At the r2SCAN+D3(BJ) level, Ga4BP5 (R3m, rhombohedral) (at a pressure of 3 GPa) shows a conduction-band effective mass of 0.25 m0. According to HLE16, Ga2Te5 (C2/c, monoclinic) (remark: doubtful) has a conduction-band effective mass of 0.78 m0. At the revTPSS level, AgVO3 (R-3) shows a conduction-band effective mass of 2.29 m0. According to DFT-LDA, HgZn5STe3Se2 (Pm, monoclinic) has a conduction-band effective mass of 0.06 m0.